Calculated properties

## hexagonal LiAlO<sub>2</sub> (P6<sub>3</sub>/mmc)
MS-B86bl results
directionally averaged hole effective mass (harmonic mean): 1.178 m0

## MnRh (Pm-3m)
MGGAC results
reflectance (589 nm): 55.53 %
refractive index at 589 nm: 2.329
extinction coefficient k at 589 nm: 3.141
refractive index at 193 nm: 0.841
extinction coefficient k at 193 nm: 2.200